First-principles data

When Sc5RhPt4 (P4/mmm) is calculated with HSE06 (remark: doubtful: it includes the strain energy of another functional's geometry), the energy of formation is -1.4 eV per atom.

When C6Br4F8N2O6 (P-1) is calculated with r2SCAN (remark: doubtful: it includes the strain energy of another functional's geometry), the energy of formation is -0.8 eV per atom.

We ran r2SCAN on tetragonal ordered In0.875Ga0.125Sb (P-4m2) and found that its energy of formation is -0.2 eV per atom.

We ran LDA on tetragonal ordered Cd0.6Zn0.4Se (I-4m2) and found that its energy of formation is -0.5 eV per atom.